DFT results

Within r2SCAN+rVV10 with HSE06 band edges, PbSe (100) on CaCl2 (010) (remark: this method missed its lab check) is found to have a conduction-band offset (film minus the substrate) of -3.10 eV.
Within r2SCAN+rVV10 with HSE06 band edges, Bi2O2Te (103) on TiNiSn (110) is found to have a conduction-band offset (film minus the substrate) of -0.49 eV.
Within r2SCAN+rVV10 with HSE06 band edges, SrCaSi (001) on CaAgAs (10-10) is found to have a conduction-band offset (film minus the substrate) of 0.46 eV.
Within r2SCAN+rVV10 with HSE06 band edges, tetragonal HfO2 (001) on BiInO3 (110) (remark: this method missed its lab check) is found to have a conduction-band offset (film minus the substrate) of 1.81 eV.
monoclinic ZrO2 (11-1) on CsPbF3 (100) was studied in r2SCAN+rVV10 with HSE06 band edges (remark: this method missed its lab check), where its conduction-band offset (film minus the substrate) equals 0.92 eV.
PbSe (100) on NiO (100) was studied in r2SCAN+rVV10 with HSE06 band edges (remark: this method missed its lab check), where its conduction-band offset (film minus the substrate) equals -3.28 eV.
Within r2SCAN+rVV10 with HSE06 band edges, Pc Ag2ZnSiS4(010) on I4/mmm Bi2O2Te(101) is found to have a conduction-band offset (film minus the substrate) of 1.94 eV.
Bi4Ge3O12 (110) on Y3GaO6 (110) was studied in r2SCAN+rVV10 with HSE06 band edges (remark: this method missed its lab check), where its conduction-band offset (film minus the substrate) equals -0.78 eV.
Lu2O3 (110) on PbS (110) was studied in r2SCAN+rVV10 with HSE06 band edges (remark: this method missed its lab check), where its conduction-band offset (film minus the substrate) equals 2.93 eV.
Within r2SCAN+rVV10 with HSE06 band edges, PbSe (110) on TlBiS2 (10-14) is found to have a conduction-band offset (film minus the substrate) of -0.01 eV.
Within r2SCAN+rVV10 with HSE06 band edges, ScPtSb (100) on PbCl2 (100) (remark: this method missed its lab check) is found to have a conduction-band offset (film minus the substrate) of 0.10 eV.
Within r2SCAN+rVV10 with HSE06 band edges, P-3m1 SrMg2As2(0001) on Pnma Bi2S3(100) (remark: this method missed its lab check) is found to have a conduction-band offset (film minus the substrate) of 1.75 eV.
HfSe2 (0001) on PbSe (111) was studied in r2SCAN+rVV10 with HSE06 band edges (remark: this method missed its lab check), where its conduction-band offset (film minus the substrate) equals -0.18 eV.
Within r2SCAN+rVV10 with HSE06 band edges, InGaP2 (100) [zincblende (110)] on PbSe (100) (remark: this method missed its lab check) is found to have a conduction-band offset (film minus the substrate) of 1.26 eV.
Within r2SCAN+rVV10 with HSE06 band edges, LaRhO3 (001) on PbTe (110) (remark: this method missed its lab check) is found to have a conduction-band offset (film minus the substrate) of 0.75 eV.
ZrSiO4 (100) on Bi2O2Te (101) was studied in r2SCAN+rVV10 with HSE06 band edges, where its conduction-band offset (film minus the substrate) equals 2.92 eV.
PbSe (110) on Te (10-10) was studied in r2SCAN+rVV10 with HSE06 band edges (remark: this method missed its lab check), where its conduction-band offset (film minus the substrate) equals 0.21 eV.
Within r2SCAN+rVV10 with HSE06 band edges, Fd-3m Bi2Sn2O7(110) on F-43m ScPtSb(110) (remark: this method missed its lab check) is found to have a conduction-band offset (film minus the substrate) of -0.64 eV.
hexagonal CdS (10-10) on CrGeTe3 (0001) was studied in r2SCAN+rVV10 with HSE06 band edges (remark: this method missed its lab check), where its conduction-band offset (film minus the substrate) equals 0.76 eV.
Within r2SCAN+rVV10 with HSE06 band edges, R-3m GeSb2Te4(0001) on P21/m ZrSe3(001) (remark: this method missed its lab check) is found to have a conduction-band offset (film minus the substrate) of 0.11 eV.
F-43m CuBr(110) on I-42d CuInS2(110) was studied in HSE06 hybrid DFT (remark: this method missed its lab check), where its conduction-band offset (film minus the substrate) equals 0.43 eV.
Pn-3m Cu2O(110) on Fm-3m PbSe(110) was studied in r2SCAN+rVV10 with HSE06 band edges (remark: this method missed its lab check), where its conduction-band offset (film minus the substrate) equals 1.59 eV.
I23 Bi12SiO20(110) on P-3m1 Ag2BaS2(10-11) was studied in r2SCAN+rVV10 with HSE06 band edges (remark: this method missed its lab check), where its conduction-band offset (film minus the substrate) equals 0.09 eV.
Within r2SCAN+rVV10 with HSE06 band edges, PdSe2 (001) on Cu2ZnSiTe4 (001) is found to have a conduction-band offset (film minus the substrate) of -0.47 eV.